DFT results

| Crystal | Space group | Functional | Remark | Result |
|---|---|---|---|---|
| Ag1 Al1 Se2 Si1 Te2 | C2, No. 5 | DFT (r2SCAN) | - | shear modulus (Hill average) 18.62 GPa; Young's modulus (Hill average) 47.31 GPa; energy of mixing from AgAlSiTe4 and AgAlSiSe4 in the I-4 structure 12.71 meV/atom; Poisson's ratio (Hill average) 0.271; longitudinal speed of sound in a polycrystal 3.483 km/s; transverse speed of sound in a polycrystal 1.954 km/s |
| Po2 Rb1 Sc1 | R-3m, No. 166 | DFT (PBEsol) | doubtful: it relaxed to a cell whose proportions differ from the given one's by over 8% | shear modulus (Hill average) 16.34 GPa; Young's modulus (Hill average) 41.16 GPa; Poisson's ratio (Hill average) 0.259; longitudinal speed of sound in a polycrystal 2.798 km/s; transverse speed of sound in a polycrystal 1.595 km/s; elastic Debye temperature 160.7 K |
| VCr7 | I4/mmm | PET-OMat-S (machine-learned potential) | - | shear modulus (Hill average) 106.6 GPa; Young's modulus (Hill average) 274.6 GPa; elastic constant C11 350.0 GPa; elastic constant C12 185.8 GPa; elastic constant C13 113.8 GPa; elastic constant C33 421.1 GPa |
| Ca2 Se4 Sn1 | Pbam, No. 55 | DFT (PBEsol) | - | shear modulus (Hill average) 25.13 GPa; Young's modulus (Hill average) 64.53 GPa; Poisson's ratio (Hill average) 0.284; longitudinal speed of sound in a polycrystal 4.167 km/s; transverse speed of sound in a polycrystal 2.289 km/s; elastic Debye temperature 258.2 K |
| Co6 Ga1 Ge1 Nb4 | P-6m2, No. 187 | PET-OMat-S (machine-learned potential) | - | shear modulus (Hill average) 88.19 GPa; Young's modulus (Hill average) 229.0 GPa; elastic constant C11 327.2 GPa; elastic constant C12 107.7 GPa; elastic constant C13 126.1 GPa; elastic constant C33 330.7 GPa |
| Ga1 In2 Ir2 Pd1 Ta3 | Amm2, No. 38 | PET-OMAD-S (machine-learned potential) | - | shear modulus (Hill average) 80.17 GPa; Young's modulus (Hill average) 211.9 GPa; highest zone-centre vibration of the computed cell 237.0 cm⁻¹; Poisson's ratio (Hill average) 0.321; longitudinal speed of sound in a polycrystal 4.508 km/s; transverse speed of sound in a polycrystal 2.313 km/s |
| Al1 Cu10 Ga2 Zn3 | Amm2, No. 38 | PET-OMAD-S (machine-learned potential) | - | shear modulus (Hill average) 51.26 GPa; Young's modulus (Hill average) 135.7 GPa; highest zone-centre vibration of the computed cell 312.9 cm⁻¹; Poisson's ratio (Hill average) 0.324; longitudinal speed of sound in a polycrystal 4.821 km/s; transverse speed of sound in a polycrystal 2.461 km/s |
| PdCu2Ag6 | Immm | MACE-MPA-0 (machine-learned potential) | - | shear modulus (Hill average) 31.06 GPa; Young's modulus (Hill average) 84.26 GPa; highest zone-centre vibration of the computed cell 158.8 cm⁻¹; energy of mixing from PdCu8 and PdAg8 in the I4/mmm structure 63.14 meV/atom; Poisson's ratio (Hill average) 0.356; longitudinal speed of sound in a polycrystal 3.753 km/s |